Relaxed structures from a DFT study of cleavage through a sheet of Ni on Mo sites in the (001) plane of MoSi2 (I4/mmm); C11b structure, 2.44 Ni per nm² or 1 per 4 primitive cells of the plane, neutral cell, cut between atomic planes 1.33 Å apart, with Si outermost on both sides

They can include metastable forms, forms that only their symmetry keeps from distorting, and reference structures, such as a clean host or a free molecule. Many lattices were held, and may come from another functional. Learned potentials proposed many of the starting structures, and made any amorphous part.

A slab (11 Mo, 1 Ni and 24 Si atoms), relaxed in r2SCAN with the first 12 atoms held:
36
Lattice="6.4041 0 0 0 6.4041 0 0 0 22.9" pbc="T T F"
Si 1.601 1.601 10.159
Si 4.803 1.601 10.159
Si 1.601 4.803 10.159
Si 4.803 4.803 10.159
Mo 0 0 11.446
Mo 3.202 0 11.446
Mo 0 3.202 11.446
Mo 3.202 3.202 11.446
Si 1.601 1.601 12.734
Si 4.803 1.601 12.734
Si 1.601 4.803 12.734
Si 4.803 4.803 12.734
Si 3.205 0.002 6.364
Si 6.402 0.002 6.364
Si 3.205 3.2 6.364
Si 6.402 3.2 6.364
Mo 1.601 1.601 7.57
Mo 4.803 1.601 7.574
Mo 1.601 4.803 7.567
Mo 4.803 4.803 7.57
Si 0.001 3.203 8.85
Si 3.201 3.203 8.85
Si 0.001 6.403 8.85
Si 3.201 6.403 8.85
Si 0.04 3.242 14.056
Si 3.162 3.242 14.056
Si 0.04 6.365 14.057
Si 3.162 6.364 14.056
Ni 4.798 1.607 14.979
Mo 1.602 1.601 15.328
Mo 4.803 4.803 15.328
Mo 1.601 4.803 15.365
Si 3.441 0.239 16.56
Si 6.163 0.241 16.56
Si 3.438 2.966 16.561
Si 6.166 2.963 16.56

A periodic cell of the crystal with a sheet of the guest (Mo11NiSi24), relaxed in r2SCAN with its height free:
{"group": "C2/m", "cell": {"a": 9.057, "b": 9.057, "c": 11.901, "beta": 100.97}, "sites": [["Mo", "2c", 0, 0, 0.5], ["Mo", "4f", 0.25, 0.25, 0.5], ["Mo", "4i", 0.1661, 0.5, 0.1672], ["Mo", "4i", 0.1676, 0, 0.1679], ["Mo", "8j", 0.0831, 0.2507, 0.8325], ["Ni", "2d", 0, 0.5, 0.5], ["Si", "4i", 0.0556, 0, 0.7224], ["Si", "4i", 0.0564, 0.5, 0.7254], ["Si", "4i", 0.1104, 0, 0.9427], ["Si", "4i", 0.1111, 0.5, 0.9434], ["Si", "4i", 0.2202, 0.5, 0.3917], ["Si", "4i", 0.2258, 0, 0.3918], ["Si", "8j", 0.0271, 0.2528, 0.6082], ["Si", "8j", 0.1392, 0.2496, 0.0569], ["Si", "8j", 0.1947, 0.25, 0.2789]]}
